{"compound": "TiRuNi2", "space_group": "P4/mmm", "method": "hybrid DFT (HSE06)", "remark": "without LO-TO splitting", "highest zone-center phonon frequency [cm⁻¹]": 271}
{"compound": "CaMgZn2In", "space_group": "I-4m2", "method": "PET-MAD-S 1.6 (machine-learned potential)", "remark": "without LO-TO splitting", "highest zone-center phonon frequency [cm⁻¹]": 241}
{"compound": "TiPdGe", "space_group": "#189", "system": "+3.6% biaxial strain in the (0001) plane", "method": "SevenNet-0 (machine-learned potential)", "remark": "without LO-TO splitting", "highest zone-center phonon frequency [cm⁻¹]": 208}
{"compound": "CoPtAl2", "space_group": "Pmc21", "method": "DFT (PBEsol)", "remark": "without LO-TO splitting", "highest zone-center phonon frequency [cm⁻¹]": 377}
{"compound": "Re2Al", "space_group": "#139", "method": "DFT (PBEsol)", "remark": "without LO-TO splitting", "highest zone-center phonon frequency [cm⁻¹]": 347}
{"compound": "ScLiS2", "space_group": "#160", "method": "DFT (r2SCAN)", "remark": "without LO-TO splitting", "highest zone-center phonon frequency [cm⁻¹]": 459}
{"compound": "MnGa", "space_group": "#63", "method": "PET-OMat-S (machine-learned potential)", "remark": "without LO-TO splitting", "highest zone-center phonon frequency [cm⁻¹]": 263}
{"compound": "AgCuGa2O4", "space_group": "P-6m2", "system": "at 1.5 GPa", "method": "PBEsol+U", "remark": "without LO-TO splitting", "highest zone-center phonon frequency [cm⁻¹]": 726}
{"compound": "LaAgGa2Al", "space_group": "#119", "method": "hybrid DFT (HSE06)", "remark": "without LO-TO splitting", "highest zone-center phonon frequency [cm⁻¹]": 261}
{"compound": "chalcopyrite CuBSe2", "space_group": "I-42d", "method": "DFT (r2SCAN)", "remark": "without LO-TO splitting", "highest zone-center phonon frequency [cm⁻¹]": 579}
{"compound": "BaVPO6", "space_group": "#149", "method": "DFT (r2SCAN)", "remark": "without LO-TO splitting", "highest zone-center phonon frequency [cm⁻¹]": 786}
{"compound": "CaHP", "space_group": "#62", "method": "DFT (r2SCAN)", "remark": "without LO-TO splitting", "highest zone-center phonon frequency [cm⁻¹]": 2250}
{"compound": "Pt4Pd6LiCu", "space_group": "I4/mmm", "method": "DFT (r2SCAN)", "remark": "without LO-TO splitting", "highest zone-center phonon frequency [cm⁻¹]": 409}
{"compound": "CuGePSe", "space_group": "R3m", "method": "DFT (r2SCAN)", "remark": "without LO-TO splitting", "highest zone-center phonon frequency [cm⁻¹]": 383}
{"compound": "SbSeCl", "space_group": "#12", "system": "+2% biaxial strain in the (100) plane", "method": "PET-MAD-S 1.6+D3(BJ) (machine-learned potential)", "remark": "without LO-TO splitting", "highest zone-center phonon frequency [cm⁻¹]": 224}
{"compound": "Hf2TiN", "space_group": "#194", "method": "DFT (r2SCAN)", "remark": "without LO-TO splitting", "highest zone-center phonon frequency [cm⁻¹]": 488}
{"compound": "W2Pt3", "space_group": "I4/mmm", "system": "on the lattice of Cr2Pt3", "method": "PET-OMat-S (machine-learned potential)", "remark": "without LO-TO splitting", "highest zone-center phonon frequency [cm⁻¹]": 234}
{"compound": "NbCo4Al5", "space_group": "P4/mmm", "method": "DFT (PBEsol)", "remark": "without LO-TO splitting", "highest zone-center phonon frequency [cm⁻¹]": 411}
{"compound": "Cr3WSb8", "space_group": "#89", "system": "-2.4% biaxial strain in the (110) plane", "method": "DFT (PBEsol)", "remark": "without LO-TO splitting", "highest zone-center phonon frequency [cm⁻¹]": 252}
{"compound": "ordered Ga0.5Al0.5P", "space_group": "#166", "system": "+3% biaxial strain in the (0001) plane, other dimensions held", "method": "DFT (PBEsol)", "remark": "without LO-TO splitting", "highest zone-center phonon frequency [cm⁻¹]": 441}
{"compound": "K2YBiS4", "space_group": "#10", "system": "+1.5% uniaxial strain along [100]", "method": "hybrid DFT (HSE06)", "remark": "without LO-TO splitting", "highest zone-center phonon frequency [cm⁻¹]": 266}
{"compound": "TiS3", "space_group": "#63", "system": "+1.5% biaxial strain in the (010) plane", "method": "r2SCAN+D3(BJ)", "remark": "without LO-TO splitting", "highest zone-center phonon frequency [cm⁻¹]": 572, "observed": "unstrained TiS3 (P21/m): highest zone-centre phonon = 559 cm⁻¹ (Ag diatomic S-S stretch, Raman)"}
{"compound": "ordered Ge3.5Si2.5C", "space_group": "#160", "method": "SevenNet-l3i5 (machine-learned potential)", "remark": "without LO-TO splitting", "highest zone-center phonon frequency [cm⁻¹]": 606}
{"compound": "VRu2Zn", "space_group": "#123", "system": "at 4 GPa", "method": "PET-OMAD-S (machine-learned potential)", "remark": "without LO-TO splitting", "highest zone-center phonon frequency [cm⁻¹]": 288}
{"compound": "BaCu2TiS3Se", "space_group": "#1", "method": "DFT (r2SCAN)", "remark": "without LO-TO splitting", "highest zone-center phonon frequency [cm⁻¹]": 430}
{"compound": "RbPCl6", "space_group": "#12", "method": "PET-MAD-S 1.6 (machine-learned potential)", "remark": "without LO-TO splitting", "highest zone-center phonon frequency [cm⁻¹]": 446}
{"compound": "Pd2AgSn2", "space_group": "#164", "method": "WC", "remark": "without LO-TO splitting", "highest zone-center phonon frequency [cm⁻¹]": 183}
{"compound": "NaCuHgSiS4", "space_group": "#82", "method": "PET-MAD-S 1.6 (machine-learned potential)", "remark": "without LO-TO splitting", "highest zone-center phonon frequency [cm⁻¹]": 496}
{"compound": "Li2CuP", "space_group": "#216", "method": "DFT (PBEsol)", "remark": "without LO-TO splitting", "highest zone-center phonon frequency [cm⁻¹]": 448}
{"compound": "Cs2ZrCl6", "space_group": "P-3m1", "system": "+0.5% uniaxial strain along [1-100]", "method": "PET-OMAD-S (machine-learned potential)", "remark": "without LO-TO splitting", "highest zone-center phonon frequency [cm⁻¹]": 313}
{"compound": "Ba2LaTaO6", "space_group": "#148", "system": "+1.2% biaxial strain in the (10-10) plane", "method": "DFT (PBEsol)", "remark": "without LO-TO splitting", "highest zone-center phonon frequency [cm⁻¹]": 764}
{"compound": "Pd4Mg3Al", "space_group": "#139", "method": "hybrid DFT (HSE06)", "remark": "without LO-TO splitting", "highest zone-center phonon frequency [cm⁻¹]": 318}